Formula; Space group; Method; Result
monoclinic Ta4Ni3Te16; C2/m; r2SCAN+rVV10; "mean Ni Bader volume 12.9 Å3; mean Ta Bader volume 14.8 Å3; mean Te Bader volume 32.0 Å3"
K2Rh3S4; Fmmm; HSE06; "largest unsigned sphere-projected magnetic moment among rhodium sites 0.72 Bohr magnetons; largest unsigned sphere-projected magnetic moment among sulfur sites 0.12 Bohr magnetons"
Na4Ba3P4; Immm; r2SCAN+rVV10; computed direct band gap 0.62 eV
monoclinic Ba2AgGe; P21/m; r2SCAN; "abs. cross section per particle volume (small sphere in water, 400–700 nm) 22 μm²/μm³; abs. cross section per particle volume (small sphere in water, 700–1350 nm) 7.1 μm²/μm³"
Ba7Ag4Au; Cm; r2SCAN; "nearest-neighbour bond length d(Ba–Au) 3.28 Å; nearest-neighbour bond length d(Ba–Ag) 3.33 Å"
cubic CuSeS; P213; r2SCAN; E_f -0.1 eV/atom
monoclinic Ta6TeSe2; C2/m; r2SCAN+rVV10; "EFG V_zz (Te) 16.9 ×10²¹ V/m²; asymmetry parameter of the electric field gradient at Te 0.22"
ScNb5C3; C2/m; r2SCAN; "absorptive part of the interband relative permittivity at 3 eV 14; absorptive part of the interband relative permittivity at 5 eV 10"